Calculations on the band of the bend of SiH bonded to two Si and Sn (the higher in wavenumber of 2 such; one mode per cell) at the reacting site after the step SiH4(g) → SiH3* + H* (at the two atoms of one dimer (bare Si and bare Sn)) on bare Si(001)-2×1 (2.4 nm² cell) with r2SCAN+rVV10 (remark: the product may have lower forms) yield a harmonic wavenumber of 622 cm-1 and a harmonic wavenumber with D in place of H of 464 cm-1.
Calculations on the band of the antisymmetric C-H stretch of CH2 bonded to C and N (2 modes per cell) at the reacting site before the step O-H* + O-Hf(NEtMe)3* → (O)2Hf(NEtMe)2* + HNEtMe (earlier: Hf(NEtMe)4 binds at O-H and loses NEtMe as HNEtMe) on a-SiO2 surface at a coverage of 4.1 OH/nm² (1.5 nm² cell) with GGA-PBEsol (remark: such values missed their lab check in r2SCAN+rVV10; one small patch, and a learned potential made the glass) yield a harmonic wavenumber (intensity-weighted mean) of 2900 cm-1.